Calculated properties

At the transition-state theory on rev-vdW-DF2//r2SCAN+rVV10 level, butyltrihydroxysilane adsorbed on amorphous Al2O3 with 7.2 OH per nm² (1.11 nm² cell) (remark: not checked against measurements; one patch of a glass that a learned potential made; the slab has a lower form) shows a molecular desorption activation energy from the local Arrhenius slope at 250 °C of 1.77 eV, a decadic logarithm of the molecular desorption rate constant in s⁻¹ at 150 °C of 0.1, a decadic logarithm of the molecular desorption rate constant in s⁻¹ at 250 °C of 4.1, a decadic logarithm of the molecular desorption rate constant in s⁻¹ at 350 °C of 6.8 and a decadic logarithm of the molecular desorption rate constant in s⁻¹ at 450 °C of 8.8.
At the DFT (PBEsol) level, wurtzite GaN with Sc on 16.7% of the cation sites, with the dopants filling whole columns along c (stress-free, Ga40Sc8N48 cell) shows an a-axis length of 3.240 Å and a lattice constant c of 5.194 Å.
At the HSEsol level, Sn(Hf) in monoclinic hafnium oxide (in its lowest form at each charge) (remark: the supercell may bias an open shell's anisotropy; not checked against measurements) shows a strain derivative of the defect formation energy, dE_f/dε, for biaxial tension in the (001) plane, q = +1, EF at the VBM of 4 meV/% and a first derivative of the defect formation energy with respect to tensile strain, [100] uniaxial stress, q = +1, Fermi level pinned at the top of the valence band of 10 meV/%.
According to ωB97M-V/C-PCM//B3LYP-D4, the aqueous cleavage of the Si-O bond of Si(OH)-O at a corner of the prism Si6O9, on the edge between its two triangles, whose other corners bear H (a cluster model of SiO2) by H3PO4 (3 further explicit waters, etchant at 1 mol/L, associative path) (remark: this method missed its lab check) has a Gibbs energy change ΔG for forming the prereaction complex from the separated reactants at 25 °C of 16.4 kJ mol⁻¹, a G(TS1) − G(separated reactants) for Si–O formation at 25 °C of 47.2 kJ mol⁻¹, a Gibbs free energy of the intermediate (adduct) relative to the separated reactants at 25 °C of 38.0 kJ mol⁻¹, a relative Gibbs energy of TS2 at 25 °C (Si-O cleavage and 2 H transfers, separated reactants set to zero) of 86.0 kJ mol⁻¹ and a ΔG of the product complex vs. separated reactants (25 °C) of 30.4 kJ mol⁻¹.
At the r2SCAN on r2SCAN+rVV10 geometries level, a surface Si atom (bonded to 4 Si and Cl; 2.9 Å below the adsorbate-free surface's top heavy atom) beside intact adsorbed imidazole on (2×1)-reconstructed Si(100) surface with each dimer atom capped by one Cl (coverage 0.85 per nm²) (remark: a bond of the surface opens) shows a ground-state q_Bader(Si) of 0.47 e and a Bader charge on core-ionised Si, counting the hole's positive charge of -1.11 e.
According to HSE06 + Boltzmann transport with a constant mean free path, RhGe4 (P3121) (r2SCAN structure) (remark: the same calculation in r2SCAN missed its lab check; so anisotropic that a polycrystal's value can lie far from the mean) has a nH(295 K) from the magnitude of the mean Hall coefficient of 0.488 ×10²² cm⁻³ and a Hall mobility per nm of mean free path at 295 K of 3.45 cm²/Vs.
At the ωB97M-V//ωB97X-D3(BJ) level, the gas-phase dissociation MoO(OMe)⁺ → Mo(OMe)⁺ + O (remark: not checked against measurements) shows a ΔE of dissociation at 0 K of 6.10 eV.
According to r2SCAN on r2SCAN+rVV10 geometries, an F atom (in BF2; bonded to B; one of 2 alike) of reacted BF3 (split into BF2 (on O) and F (on Si)) on dehydrated amorphous SiO2 with strained, exposed Si sites and 1.4 free OH/nm² (coverage 0.69 per nm²) (remark: one small patch, and a learned potential made the glass; the surface is metastable, as it has a lower form; other products may be lower) has a ground-state q_Bader(F) of -0.83 e, a Bader charge on core-ionised F, counting the hole's positive charge of 0.00 e, an adsorbate's uptake of Bader electrons in response to core ionisation (overstates the charge transfer) of 0.14 and a difference between the highest and lowest initial-state F 1s shifts of like atoms of 0.23 eV.
At the B2GP-PLYP-D3(BJ)//ωB97X-D3(BJ) level, gaseous BMe2F (name: fluorodimethylborane) shows a vertical ionization energy of 11.23 eV and an adiabatic ionisation potential (AIP) of 10.39 eV.
According to r2SCAN meta-GGA, a Zn atom (with a share of the trapped electrons; neighbours O at 1.93, 2.00 and 2.00 Å; nearest metal In at 2.49 Å; 2.43 Å from the defect) at interstitial H (charge -1; as a hydroxyl; nearest metals Zn at 2.4 Å, In at 2.7 Å, In at 2.8 Å, Zn at 2.9 Å and In at 2.9 Å) in low-density a-InGaZnO4 (ρ = 4.75 g/cm³) (remark: not checked against measurements; a learned potential made the glass; metals trap two of the electrons, and in HSE06 such forms are almost never as stable as charge +1; includes a lasting rearrangement of the glass; without the cell's charged background, about 0.2 eV higher per unit of positive charge; with the core hole its sign may differ) has a Zn 1s binding energy shift without final-state effects, relative to the Zn average in the defect-free film of 0.17 eV and an initial-state ΔBE(Zn 1s) vs. the same atom without the defect of -0.02 eV.
At the r2SCAN meta-GGA level, an O atom (bonded to 2 In, 1 Ga and 1 Zn; to 2 In and 2 Zn without the defect; 3.59 Å from the defect) at interstitial H (charge +1; as a hydroxyl; nearest metals Ga at 2.3 Å, Zn at 2.4 Å, Ga at 2.5 Å, Ga at 2.9 Å and In at 3.3 Å) in amorphous In-Ga-Zn oxide (In:Ga:Zn = 2:1:2) (remark: not checked against measurements; a learned potential made the glass; includes a lasting rearrangement of the glass; without the cell's charged background, about 0.2 eV higher per unit of positive charge; with the core hole its sign may differ) shows an O 1s binding energy shift without final-state effects, relative to the O average in the defect-free film of 0.11 eV and an initial-state ΔBE(O 1s) vs. the same atom without the defect of 0.38 eV.
At the ωB97M-V/SMD//B3LYP-D4 level, the B-O bond-breaking reaction of water with the borosilicate glass model B(OH)2-OSi(OH)3 in aqueous solution (aided by HF) (3 further explicit waters, etchant at 1 mol/L, associative path) (remark: this method missed its lab check) shows a Gibbs energy change ΔG for forming the prereaction complex from the separated reactants at 25 °C of 19.5 kJ mol⁻¹, a G(TS1) − G(separated reactants) for B–O formation at 25 °C of 54.0 kJ mol⁻¹, a Gibbs free energy of the intermediate (adduct) relative to the separated reactants at 25 °C of 45.3 kJ mol⁻¹, a relative Gibbs energy of TS2 at 25 °C (B-O cleavage and 3 H transfers, separated reactants set to zero) of 55.9 kJ mol⁻¹ and a ΔG of the product complex vs. separated reactants (25 °C) of 22.4 kJ mol⁻¹.
At the transition-state theory on rev-vdW-DF2//r2SCAN+rVV10 level, the reaction O-H* + MoO2Cl2 → O-MoO2Cl* + HCl at a full inhibitor layer of (dimethylamino)trimethylsilane (bound by SiMe3(NMe2) + H* → SiC3H9* + C2H7N; 2.0 per nm²), less one molecule per cell, on (0001) surface of β-Si3N4 with 6.0 OH and 6.0 NH groups per square nanometre (1.50 nm² cell, gas at 10 Pa) (remark: not checked against measurements; the slab has a lower form; with estimated vibrations) shows a log10 of the net turnover frequency in s⁻¹ at 250 °C, neglecting competing reactions of -1.0, a log10 of the net turnover frequency in s⁻¹ at 400 °C, neglecting competing reactions of -0.8 and a log10 of the net turnover frequency in s⁻¹ at 550 °C, neglecting competing reactions of -0.6.
At the r2SCAN + Boltzmann transport with a constant relaxation time level, lanthanum ditelluride (Pma2) (r2SCAN structure, axes b < a < c) (remark: this method missed its lab check on Hall coefficients for a constant mean free path; without dispersion, so weakly bound layers or chains may lie too far apart; its Fermi surface is small, so slight doping could change this greatly; so anisotropic that a polycrystal's value can lie far from the mean) shows an ordinary RH at 295 K (H ∥ a, low-field limit, negative if electron-like) of -721 ×10⁻¹⁰ m³/C, a low-field Hall coefficient R0 for H ∥ b at T = 295 K of -357 ×10⁻¹⁰ m³/C, a low-field ordinary Hall coefficient RH at 295 K for B ∥ c of 95.4 ×10⁻¹⁰ m³/C and a direction-averaged ordinary low-field Hall coefficient RH at 295 K (negative for electrons) of -328 ×10⁻¹⁰ m³/C.
According to PBEsol on r2SCAN geometries, Cu(Ti) in pentatitanium trisilicide (P63/mcm) (the lowest of the inequivalent sites) (remark: not checked against measurements) has a Cu impurity formation energy, referenced to bulk Cu and bulk Ti of 1.67 eV.
At the HSE06 hybrid DFT level, As(Ga) in wurtzite gallium nitride (net spin 0 μB at charge +2 and 1 μB at charge +1) (remark: one charge is never the lowest (negative U); from an extrapolated curve; such barriers missed their lab check, and real ones can be far lower) shows a classical thermal barrier for electron capture from the 1D configuration-coordinate model, starting charge state +2 of 0.15 eV, a Marcus barrier for conduction-band electron capture by the +2 charge state of 0.19 eV and a Marcus hole-capture barrier, q = +1 of 0.76 eV.
At the r2SCAN-D4//ωB97X-D3(BJ) level, the gas-phase electron-impact dissociative ionization e + AlH2(NCO) → AlH(NCO)⁺ + H + 2e (remark: not checked against measurements) shows a thermodynamic threshold energy at 0 K of 10.86 eV.
According to r2SCAN+rVV10 with HSE06 band edges, B(In) in zinc-blende indium phosphide (F-43m) has an only stable charge state of 0.00 e.
According to RPBE, Mg on Al's site in Al3Sc (Pm-3m) (remark: not checked against measurements) has a formation energy above that of the most favorable Mg site, at the Al-rich extreme where the formation energy of a native defect falls to zero of 0.64 eV, a formation energy above that of the most favorable Mg site, at the Sc-rich extreme where the formation energy of a native defect falls to zero of 0.00 eV and a defect formation energy relative to the lowest-energy Mg site, with chemical potentials halfway between their extremes of 0.00 eV.
According to LC-ωPBE-D3(BJ)/SMD//B3LYP-D4, rupture of the silicon–oxygen bond of the low-k organosilicate model compound Si(CH3)2(OH)-OH by H3PO4 in an aqueous medium (3 further explicit waters, etchant at 1 mol/L, direct path with no adduct) (remark: this method missed its lab check; the change with temperature is unreliable) has a common logarithm of the transition-state theory (TST) rate per bond per second in 1 molar etchant at 80 °C of -2.6 and a common logarithm of the transition-state theory (TST) rate per bond per second in 1 molar etchant at 160 °C of -1.6.
At the RPBE//rev-vdW-DF2 level, the reaction Ni(iPr-dad)2* → Ni(CH3CH(CH3)NCHCNCH(CH3)CH3)(iPr-dad)* + H* on Si-terminated NiSi2(111) (iPr-dad: 1,4-diisopropyl-1,4-diazabutadiene) (remark: the reactant is unbound in this method, so this means little) shows a forward barrier Ea,fwd, referenced to the adsorbed reactant of 1.23 eV.
At the detailed balance with unit sticking on optB88-vdW//rev-vdW-DF2 level, Zn(C2H5)(hfac) adsorbed on Ir(111) (hfac: hexafluoroacetylacetonate) (remark: the same calculation in rev-vdW-DF2 missed its lab check on binding energies; some starts fell apart, so it may be short-lived) shows a lg(k_des/s⁻¹) at T = 200 °C of -6.9, a lg(k_des/s⁻¹) at T = 300 °C of -2.1 and a lg(k_des/s⁻¹) at T = 400 °C of 1.2.
According to ωB97M-V//r2SCAN+rVV10, the reaction In(CH3COO)* + CH3COOH(g) → In(CH3COO)2* + H* (on O) at a top In atom (originally bonded to 5 O) on clean In2O3(111) slab with the bixbyite structure (1.78 nm² cell) (remark: not checked against measurements; a state may be metastable) has a reaction energy of the ligand's uptake of -1.09 eV.
At the ωB97X-D3(BJ) level, gaseous NiCl2(NCMe)⁺ (doublet, cation of: (acetonitrile)dichloronickel) shows a zero-point energy correction of 1.352 eV.